First-principles data

HSE run on La substituting for Ru in a Ru(0001)/a-Al2O3/Ru(0001) stack, site in the electrode's interface layer (interface 1), CN(O) = 1, CN(Ru) = 9, 10.5×10¹³ cm⁻² (remark: one site in one model; run without spin) finished: net Bader charge of the La atom = 1.49 e
r2SCAN+rVV10 run on LaCl3(10-10), top La atom (originally bonded to 8 Cl) carrying 1 en (en = ethylenediamine), 1.96 nm² cell finished: Bader charge on La = 2.14 e, total net charge on the ligands (Bader) = 0.15 e, outward atomic displacement of La = 0.19 Å, shortest La–surface bond length = 2.95 Å, number of remaining La–surface bonds = 7
r²SCAN run on ordered ZnSe0.25S0.75 (No. 215), lanthanum dopant on a zinc site (La_{Zn}), ordered alloy finished: Bader charge on La for defect charge state q = +1 = 1.89 e
r2SCAN+rVV10 run on (0001) facet of LaF3, top La atom (originally bonded to 9 F) carrying 2 dmae (the surface has 2 F fewer; dmae = 2-dimethylaminoethoxide), surface unit cell of 1.33 nm² (remark: a state may be metastable; crowded by its periodic images) finished: Bader charge on La = 2.36 e, total net charge on the ligands (Bader) = -1.39 e, outward atomic displacement of La = 0.01 Å, shortest La–surface bond length = 2.43 Å, number of remaining La–surface bonds = 7